optB88-vdW//r2SCAN+rVV10 gives the reaction MoCl5 → MoCl4* + Cl* at a full inhibitor layer of p-toluidine (bound by toluidine → C7H8N* + ½ H2; 2.0 per nm²) on clean W(110) (1.48 nm² cell) (remark: not checked against measurements; the inhibitors move aside, over an unknown barrier) an E_TS relative to the separated reactants of 0.29 eV, a change in transition-state energy due to the inhibitor (inhibited − uninhibited, most favorable site on each) of 6.28 eV and a reaction energy to the adsorbed products, relative to the separated reactants of -0.95 eV.
HSE06-D3(BJ)//r2SCAN+rVV10 predicts that the reaction O-H* + HfCl4 → O-HfCl3* + HCl at a full inhibitor layer of (dimethylamino)trimethylsilane (bound by SiMe3(NMe2) + H* → SiC3H9* + C2H7N; 2.7 per nm²), less one molecule per cell, on amorphous WO3 with an OH density of 4.1 nm⁻², as a model of native W oxide (1.46 nm² cell) (remark: not checked against measurements; from a constrained structure, not a true saddle; one patch of a glass that a learned potential made) has an E_TS relative to the separated reactants of 0.69 eV, an activation energy E_a referenced to the adsorbed state of 1.98 eV and a change in transition-state energy due to the inhibitor (inhibited − uninhibited, most favorable site on each) of 1.56 eV.